Simulation summary

AlCl3 (space group C2/m, no. 12), 2D form, 3 layers thick
functional: PBE+D3(BJ)
average electron effective mass: 1.20 m_e